1. SnTe [Pnma], isolated sheet, 2 monolayers: vdW-DF2 electron affinity 3.90 eV; vs lab value: SnTe (Fm-3m): electron affinity 4.2 eV (8e+20 carriers per cm³, from Al-Al2O3-SnTe junction, tunnelling)
2. LaVO4 [I4_1/a], (0 0 1) surface, 14.8 Å thick layer: SCAN+rVV10 electron affinity 3.69 eV
3. Zn6Se5Te [P31m], (10-10) surface, 12.1 Å thick layer: hybrid DFT (HSE06) electron affinity 3.43 eV
4. ZnPSeS2 [C2/m], isolated sheet, 2 monolayers: HSE06+D3 electron affinity 3.52 eV
5. RbScO2 [I-42d], (110) surface, 4.2 Å film: DFT (PBEsol) electron affinity 1.66 eV
6. USbAsO6 [Cm], sheet, 2 layers: HISS (remark: doubtful) electron affinity 2.94 eV
7. CdHg2SeTe2 [Imm2], (1 0 0) surface, 6.8 Å thick layer: DFT (r2SCAN) electron affinity 4.28 eV
8. YGaF6 [Fm-3m], (0 0 1) surface, 4.1 Å thick layer: HISS electron affinity 3.19 eV